Calculated properties

Formula, Space group, Case, Functional, Conduction band minimum below the vacuum level [eV]
CaC4O4, I41/amd, "(110) surface, 7.3 Å film", hybrid DFT (HSE06), 2.96
CdZn2S3, P31m, "(10-10) face, 17.5 Å thick film", DFT (r2SCAN), 3.74